First-principles data

Formula & Case & Theory & Remark & Result \\
\hline
the reaction CCHCH(O)CHCC* + O* → CCHCH(O)CCC* + OH* on Ru(10-11) & - & r2SCAN+rVV10//rev-vdW-DF2 & not checked against measurements & reaction energy (each species adsorbed separately) 0.94 eV \\
Al-terminated D022 Al3Nb(001) with a flat, clean surface & primitive surface cell & PBEsol + Boltzmann transport & the same calculation in r2SCAN missed its lab check on pure metals & diffuseness 1 - p of electron scattering (share of drift momentum lost, 0 if specular) 0.020; added resistivity times thickness per surface of a thick film 2.19 μΩ cm nm; diffuseness 1 - p of electron scattering (share of drift momentum lost, 0 if specular) (before relaxation) 0.020; added resistivity times thickness per surface of a thick film (if it were fully diffuse) 109.24 μΩ cm nm \\
CH₃N(CH₂)CH₂O(ads) on Cu(111) & - & rev-vdW-DF2 & - & net Bader charge on the adsorbate -0.53 e; work function change on adsorption (one adsorbate per 0.9 nm²) -1.07 eV; highest harmonic wavenumber of the adsorbate 3076 cm-1 \\
elementary step C₂H₄* → CH₂CH* + H* on CH₃C-covered Ir(111) with 3.9 preadsorbed CH₃C per nm² & surface cell area 1.03 nm² & r2SCAN+rVV10//rev-vdW-DF2 & the same calculation in rev-vdW-DF2 missed its lab check on clean surfaces' barriers & activation barrier from the adsorbed reactant 0.40 eV; reverse activation barrier from the separately adsorbed products 0.60 eV; energy of the transition state less that on the clean surface, both relative to the gas 0.46 eV \\